CuS3Sb in Cc / r2SCAN+rVV10 / volume 23 Å^3/atom
P3Sn4 in R-3m / optB86b-vdW / volume 23 Å^3/atom
CaPd2Au3 in Cmmm / r2SCAN / volume 18 Å^3/atom
CoFeNi3 in Cmcm / OFR2 / volume 11 Å^3/atom
Cr4GeS8 in F-43m / r2SCAN / volume 18 Å^3/atom
TaW3 in Fm-3m / r2SCAN / volume 16 Å^3/atom
LiO6TaTe in P-31c / r2SCAN / volume 11 Å^3/atom
CuInCl4 in P-42c / r2SCAN+rVV10 / volume 25 Å^3/atom
AlNb3 in P6_3/mmc / r2SCAN / volume 18 Å^3/atom
CoPd2Th3 in Cmcm, no spin / r2SCAN / volume 23 Å^3/atom
In2SeY2 in R-3m / r2SCAN / volume 28 Å^3/atom
MnO6PtTe in P-31c / r2SCAN+U / volume 12 Å^3/atom